DFT results

NaVF3 (#161) / r²SCAN+U / magnetization M 0.00 Bohr magnetons per atom
CsPbBiF6 (#156) / r2SCAN / magnetization M 0.00 Bohr magnetons per atom
ZrAsS (#129) / r2SCAN / magnetization M 0.00 Bohr magnetons per atom
WO3 (C2) / r²SCAN+rVV10 / magnetization M 0.00 Bohr magnetons per atom